Simulation summary

Compound & Space group & Case & Functional & HSE06 hybrid-functional 3D percolation barrier for lithium vacancy hopping [eV] \\
\hline
B1 LiF & - & - & a search for hops corrected in HSE06 (with a learned potential, which alone relaxed some or all structures) & 0.75 \\
Li20Al4H7F25 & R3 & - & a search for hops corrected in HSE06 (with a learned potential, which alone relaxed some or all structures) & 0.22 \\
Li5AlHF7 & P213 & ion: Li, by: vacancy, directions: 3 & a search for hops corrected in HSE06 (with a learned potential, which alone relaxed some or all structures) & 0.17 \\
Li5AlH2F6 & P4332 & ion: Li, by: vacancy, directions: 3 & a search for hops corrected in HSE06 (with a learned potential, which alone relaxed some or all structures) & 0.12 \\